{"formula": "aluminum nitride (AlN)", "case": "Mg_Al–O_N, charge +1, spin 1/2, about Cs symmetry, nucleus: Al with 4 N at 1.87 to 1.91 Å, 1.91 Å from the atom with the most spin, mean of 2 alike", "xc": "PBEsol on HSE06 geometries", "remark": "the isotropic part lacks core polarization", "isotropic ²⁷Al hyperfine coupling a [MHz]": -14.2, "axial ²⁷Al hyperfine coupling b (A∥ = a + 2b) [MHz]": 0.41}
{"formula": "α-Al2O3", "sg": "R-3c", "case": "Cd on Al's site, charge +1, spin 1, about C3 symmetry, nucleus: Al with 6 O at 1.84 to 2.01 Å, 2.01 Å from the atom with the most spin", "xc": "DD-PBE0 on HSE06 geometries", "remark": "the isotropic part lacks core polarization", "isotropic ²⁷Al hyperfine coupling a [MHz]": -6.53, "axial ²⁷Al hyperfine coupling b (A∥ = a + 2b) [MHz]": 0.16}